Computed values

AgGaS2 [R-3m, rhombohedral] by RPA@r2SCAN → relative energy vs. the P3m1 polymorph 7.68 meV/atom
ordered MgS0.5Te0.5 [R3m, rhombohedral] by WC (remark: doubtful: it includes the strain energy of another functional's geometry) → relative energy vs. the P3m1 polymorph 7.83 meV/atom
ordered ZnSe0.5Te0.5 [R3m, rhombohedral] by PET-OMAD-S (machine-learned potential) → relative energy vs. the P3m1 polymorph -3.31 meV/atom
SSeZr [P21/m, monoclinic] by LDA → relative energy vs. the P3m1 polymorph 3.12 meV/atom
ordered ZnS0.5Se0.5 [P-4m2, tetragonal] by Stillinger-Weber (force field) → relative energy vs. the P3m1 polymorph -1.91 meV/atom
ordered MgSe0.5Te0.5 [R-3m, rhombohedral] by WC (remark: doubtful: it includes the strain energy of another functional's geometry) → relative energy vs. the P3m1 polymorph -18.59 meV/atom
CuAu-I ordered In0.5Ga0.5As [P-4m2, tetragonal] by WC (remark: doubtful: it includes the strain energy of another functional's geometry) → relative energy vs. the P3m1 polymorph -18.61 meV/atom
ZnHfN2 [R-3m] by r2SCAN (remark: doubtful: two programs disagree under PBEsol) → relative energy vs. the P3m1 polymorph 110.2 meV/atom